Calculations on tetragonal Sr2TiO4(001) deposited on cubic Si(100) with r2SCAN+rVV10 with HSE06 band edges yield a VBO (Sr2TiO4 relative to Si) of -3.29 eV and a CBO (Sr2TiO4 relative to Si) of -0.867 eV. With r2SCAN+rVV10 with HSE06 band edges, we obtain for P21/c ZnAs2(100) on Pm-3m SrTiO3(100) a VBO (ZnAs2 relative to SrTiO3) of 2.87 eV and a CBO (ZnAs2 relative to SrTiO3) of 0.413 eV. With r2SCAN+rVV10 with HSE06 band edges, we obtain for I41/a BaAu2O4(112) on P212121 Ag2SiO3(001) a VBO (BaAu2O4 relative to Ag2SiO3) of -0.247 eV and a CBO (BaAu2O4 relative to Ag2SiO3) of 0.739 eV. Calculations on P4/nmm BaHBr(001) on Ia-3 Lu2O3(100) with r2SCAN+rVV10 with HSE06 band edges yield a VBO (BaHBr relative to Lu2O3) of 1.13 eV and a CBO (BaHBr relative to Lu2O3) of -0.505 eV. Calculations on orthorhombic BiInO3(110) deposited on orthorhombic CsPbBr3(010) with r2SCAN+rVV10 with HSE06 band edges yield a VBO (BiInO3 relative to CsPbBr3) of -2.48 eV and a CBO (BiInO3 relative to CsPbBr3) of -0.312 eV. With r2SCAN+rVV10 with HSE06 band edges, we obtain for tetragonal InGaAs2(100) [zincblende (110)] deposited on tetragonal CuGaSe2(101) a VBO (InGaAs2 relative to CuGaSe2) of 0.324 eV and a CBO (InGaAs2 relative to CuGaSe2) of -0.481 eV. With r2SCAN+rVV10 with HSE06 band edges, we obtain for tetragonal BPO4(100) deposited on anti-Ruddlesden-Popper Ca4P2O(001) a VBO (BPO4 relative to Ca4P2O) of -8.07 eV and a CBO (BPO4 relative to Ca4P2O) of -0.467 eV. Calculations on I-42d CuInS2(110) on Fm-3m K2O(110) with r2SCAN+rVV10 with HSE06 band edges yield a VBO (CuInS2 relative to K2O) of 0.332 eV and a CBO (CuInS2 relative to K2O) of -1.70 eV. With r2SCAN+rVV10 with HSE06 band edges, we obtain for tetragonal ZrO2(001) deposited on tetragonal CuGaS2(110), lattice match 2 a VBO (ZrO2 relative to CuGaS2) of -3.03 eV and a CBO (ZrO2 relative to CuGaS2) of 0.478 eV. Calculations on sodalite-type Ca4Al6O13(100) deposited on orthorhombic BaTiO3(100) with r2SCAN+rVV10 with HSE06 band edges yield a VBO (Ca4Al6O13 relative to BaTiO3) of -0.286 eV and a CBO (Ca4Al6O13 relative to BaTiO3) of 1.79 eV. Calculations on thortveitite-type In2Si2O7(010) deposited on tetragonal AgGaSe2(110) with r2SCAN+rVV10 with HSE06 band edges yield a VBO (In2Si2O7 relative to AgGaSe2) of -2.57 eV and a CBO (In2Si2O7 relative to AgGaSe2) of 0.822 eV. Calculations on tetragonal BaTiO3(110) deposited on cubic BP(110) with r2SCAN+rVV10 with HSE06 band edges yield a VBO (BaTiO3 relative to BP) of -2.76 eV and a CBO (BaTiO3 relative to BP) of -1.43 eV. Calculations on hexagonal MoS2(0001) deposited on trigonal GaAsO4(0001) with r2SCAN+rVV10 with HSE06 band edges yield a VBO (MoS2 relative to GaAsO4) of 3.01 eV and a CBO (MoS2 relative to GaAsO4) of -0.855 eV. With r2SCAN+rVV10 with HSE06 band edges, we obtain for rhombohedral KHoS2(0001) deposited on cubic ZnSe(111)A, lattice match 2 (remark: 4f levels left out) a VBO (KHoS2 relative to ZnSe) of 1.49 eV and a CBO (KHoS2 relative to ZnSe) of 2.33 eV. Calculations on orthorhombic BaPbO3(001) deposited on tetragonal InGaAs2(100) [zincblende (110)] with r2SCAN+rVV10 with HSE06 band edges yield a VBO (BaPbO3 relative to InGaAs2) of -1.34 eV and a CBO (BaPbO3 relative to InGaAs2) of -1.38 eV. With r2SCAN+rVV10 with HSE06 band edges, we obtain for tetragonal Rb2HgO2(001) deposited on tetragonal SnO2(110), lattice match 2 a VBO (Rb2HgO2 relative to SnO2) of 2.54 eV and a CBO (Rb2HgO2 relative to SnO2) of 3.08 eV. Calculations on cubic GaSb(110) deposited on hexagonal SrIn2P2(10-10) with r2SCAN+rVV10 with HSE06 band edges yield a VBO (GaSb relative to SrIn2P2) of -0.273 eV and a CBO (GaSb relative to SrIn2P2) of -0.661 eV. With r2SCAN+rVV10 with HSE06 band edges, we obtain for orthorhombic Na2PtO2(011) deposited on hexagonal ZnO(10-10) a VBO (Na2PtO2 relative to ZnO) of 0.834 eV and a CBO (Na2PtO2 relative to ZnO) of 1.50 eV. With r2SCAN+rVV10 with HSE06 band edges, we obtain for cubic HfO2(110) deposited on cubic InP(110) a VBO (HfO2 relative to InP) of -2.94 eV and a CBO (HfO2 relative to InP) of 1.11 eV. Calculations on cubic BaO(100) deposited on tetragonal SnO2(100) with r2SCAN+rVV10 with HSE06 band edges yield a VBO (BaO relative to SnO2) of 2.75 eV and a CBO (BaO relative to SnO2) of 3.12 eV. With r2SCAN+rVV10 with HSE06 band edges, we obtain for monoclinic ScAl3N4(010) [wurtzite (11-20)] deposited on orthorhombic Y3GaO6(110) a VBO (ScAl3N4 relative to Y3GaO6) of 0.813 eV and a CBO (ScAl3N4 relative to Y3GaO6) of 0.419 eV. Calculations on cubic Gd2O3(110) deposited on sulvanite-type Cu3TaTe4(110) with r2SCAN+rVV10 with HSE06 band edges (remark: 4f levels left out) yield a VBO (Gd2O3 relative to Cu3TaTe4) of -1.93 eV and a CBO (Gd2O3 relative to Cu3TaTe4) of 1.83 eV. Calculations on orthorhombic AlTaO4(010) deposited on tetragonal GeO2(100), lattice match 2 with r2SCAN+rVV10 with HSE06 band edges yield a VBO (AlTaO4 relative to GeO2) of 1.42 eV and a CBO (AlTaO4 relative to GeO2) of 2.66 eV. Calculations on cubic Cu3VS4(100) deposited on rock-salt KI(100) with r2SCAN+rVV10 with HSE06 band edges yield a VBO (Cu3VS4 relative to KI) of 1.02 eV and a CBO (Cu3VS4 relative to KI) of -1.69 eV. Calculations on R-3m B6P(0001) on Pn-3m Cu2O(111) with r2SCAN+rVV10 with HSE06 band edges yield a VBO (B6P relative to Cu2O) of -0.599 eV and a CBO (B6P relative to Cu2O) of 0.652 eV. Calculations on hexagonal MoTe2(0001) deposited on tetragonal MgF2(100) with r2SCAN+rVV10 with HSE06 band edges yield a VBO (MoTe2 relative to MgF2) of 6.18 eV and a CBO (MoTe2 relative to MgF2) of -2.24 eV. Calculations on P21 HfZrO4(001) [ferroelectric hafnia (100)] on P21/c TaON(100) with r2SCAN+rVV10 with HSE06 band edges yield a VBO (HfZrO4 relative to TaON) of -1.43 eV and a CBO (HfZrO4 relative to TaON) of 1.21 eV. With r2SCAN+rVV10 with HSE06 band edges, we obtain for R-3m RbLaO2(0001) on P63/mmc WSe2(0001) a VBO (RbLaO2 relative to WSe2) of 0.426 eV and a CBO (RbLaO2 relative to WSe2) of 3.76 eV. Calculations on trigonal Ho2O2Se(0001) deposited on cubic KBr(100) with r2SCAN+rVV10 with HSE06 band edges (remark: 4f levels left out) yield a VBO (Ho2O2Se relative to KBr) of 2.38 eV and a CBO (Ho2O2Se relative to KBr) of -0.172 eV. Calculations on cubic Dy2O3(110) deposited on cubic CdF2(110) with r2SCAN+rVV10 with HSE06 band edges (remark: 4f levels left out) yield a VBO (Dy2O3 relative to CdF2) of 2.20 eV and a CBO (Dy2O3 relative to CdF2) of 2.47 eV. Calculations on I-4m2 KGa3(112) on I4/mmm Sr2TiO4(001) with r2SCAN+rVV10 with HSE06 band edges yield a VBO (KGa3 relative to Sr2TiO4) of 2.99 eV and a CBO (KGa3 relative to Sr2TiO4) of -0.0277 eV. Calculations on Pa-3 PtAs2(100) on P63/mmc AgCoO2(10-10) with r2SCAN+rVV10 with HSE06 band edges yield a VBO (PtAs2 relative to AgCoO2) of 1.12 eV and a CBO (PtAs2 relative to AgCoO2) of -0.958 eV.